## Eu3PbTe4 [Pmmm]
r²SCAN+rVV10 results
cell volume per atom: 34.7 Å3/atom

## Mg2Ru4IrSi3 [R3m]
r²SCAN results
enthalpy of formation: -0.54 eV/atom